First-principles data

r²SCAN predicts that Bi₄NiGa₇O₁₈ (P2) has a calculated k-mesh bandgap (can be wider than the actual bandgap, values under 0.1 eV given as 0) of 0.85 eV.

PBE+U gives Gd2Mn12As3P4 (P-6) a calculated k-mesh bandgap (can be wider than the actual bandgap, values under 0.1 eV given as 0) of 0.00 eV.

PBE+U gives Li₂AgCrF₆ (P2₁/c) a calculated k-mesh bandgap (can be wider than the actual bandgap, values under 0.1 eV given as 0) of 2.90 eV.

r²SCAN predicts that Na2Ni2Si2O7 (Ama2) has a calculated k-mesh bandgap (can be wider than the actual bandgap, values under 0.1 eV given as 0) of 1.81 eV.

GGA-PBE gives V6Co16GeSi6 (Fm-3m) a calculated k-mesh bandgap (can be wider than the actual bandgap, values under 0.1 eV given as 0) of 0.00 eV.

r²SCAN gives Na₃CdNi₂F₉ (P4/mmm) a calculated k-mesh bandgap (can be wider than the actual bandgap, values under 0.1 eV given as 0) of 2.17 eV.

r²SCAN predicts that Ba4V2O9 (P63/m) has a calculated k-mesh bandgap (can be wider than the actual bandgap, values under 0.1 eV given as 0) of 2.20 eV.

GGA-PBE gives Mn₂GaPb₂ (P4/m) a calculated k-mesh bandgap (can be wider than the actual bandgap, values under 0.1 eV given as 0) of 0.00 eV.

GGA-PBE predicts that Ho9Cr4Pd (P63/mmc) (remark: 4f levels left out) has a calculated k-mesh bandgap (can be wider than the actual bandgap, values under 0.1 eV given as 0) of 0.00 eV.

PBE+U predicts that Mn₂Sb₂Fe₂O₉ (P2₁/c) has a calculated k-mesh bandgap (can be wider than the actual bandgap, values under 0.1 eV given as 0) of 1.32 eV.

GGA-PBE predicts that Mn₃Zn₉Si (P6₃/mmc) has a calculated k-mesh bandgap (can be wider than the actual bandgap, values under 0.1 eV given as 0) of 0.00 eV.

r²SCAN gives BaMn2B2O6 (I4/mcm) a calculated k-mesh bandgap (can be wider than the actual bandgap, values under 0.1 eV given as 0) of 0.89 eV.

r²SCAN gives VFe₅O₈ (C2/m) a calculated k-mesh bandgap (can be wider than the actual bandgap, values under 0.1 eV given as 0) of 0.00 eV.

PBE+U gives TmEu₂Fe₆Sn₅ (Immm) (remark: 4f levels left out) a calculated k-mesh bandgap (can be wider than the actual bandgap, values under 0.1 eV given as 0) of 0.00 eV.

PBE+U gives Li5NiSi2O8 (C2) a calculated k-mesh bandgap (can be wider than the actual bandgap, values under 0.1 eV given as 0) of 1.17 eV.

r²SCAN gives KCrSn₃O₈ (Cm) a calculated k-mesh bandgap (can be wider than the actual bandgap, values under 0.1 eV given as 0) of 1.21 eV.

PBE+U predicts that VSe2O6 (P21/c) has a calculated k-mesh bandgap (can be wider than the actual bandgap, values under 0.1 eV given as 0) of 1.37 eV.

GGA-PBE predicts that ZrFeSi₂ (Immm) has a calculated k-mesh bandgap (can be wider than the actual bandgap, values under 0.1 eV given as 0) of 0.00 eV.

PBE+U gives Sr3HfCr2O9 (C2/m) a calculated k-mesh bandgap (can be wider than the actual bandgap, values under 0.1 eV given as 0) of 0.55 eV.

PBE+U gives Na3AgMnO3 (Cc) a calculated k-mesh bandgap (can be wider than the actual bandgap, values under 0.1 eV given as 0) of 0.45 eV.

PBE+U gives Li₆MnV₂F₁₈ (P1) a calculated k-mesh bandgap (can be wider than the actual bandgap, values under 0.1 eV given as 0) of 1.64 eV.

GGA-PBE predicts that Ni₆Si₄P (P2₁/m) has a calculated k-mesh bandgap (can be wider than the actual bandgap, values under 0.1 eV given as 0) of 0.00 eV.

PBE+U gives BaMn₃SnO₉ (P-6c2) a calculated k-mesh bandgap (can be wider than the actual bandgap, values under 0.1 eV given as 0) of 0.34 eV.

PBE+U gives Cs₃Fe₂O₄ (Cmcm) a calculated k-mesh bandgap (can be wider than the actual bandgap, values under 0.1 eV given as 0) of 0.82 eV.

GGA-PBE gives Hf₂Ni₁₂P₇ (P-6) a calculated k-mesh bandgap (can be wider than the actual bandgap, values under 0.1 eV given as 0) of 0.00 eV.

PBE+U predicts that V₂In₃MnO₉ (Ama2) has a calculated k-mesh bandgap (can be wider than the actual bandgap, values under 0.1 eV given as 0) of 1.07 eV.

GGA-PBE gives K₄NiAu₆Ge₂ (R-3m) a calculated k-mesh bandgap (can be wider than the actual bandgap, values under 0.1 eV given as 0) of 0.00 eV.

GGA-PBE gives YMn₄Al₈ (I4/mmm) a calculated k-mesh bandgap (can be wider than the actual bandgap, values under 0.1 eV given as 0) of 0.00 eV.

GGA-PBE gives TbPr₂MnB₇ (Cmcm) (remark: 4f levels left out) a calculated k-mesh bandgap (can be wider than the actual bandgap, values under 0.1 eV given as 0) of 0.00 eV.

GGA-PBE predicts that Cr₂RhB₂ (Pnnm) has a calculated k-mesh bandgap (can be wider than the actual bandgap, values under 0.1 eV given as 0) of 0.00 eV.

PBE+U gives NaGd₄MnO₈ (Cmmm) a calculated k-mesh bandgap (can be wider than the actual bandgap, values under 0.1 eV given as 0) of 1.59 eV.

r²SCAN gives olivine-type lithium manganese arsenate a calculated k-mesh bandgap (can be wider than the actual bandgap, values under 0.1 eV given as 0) of 1.87 eV.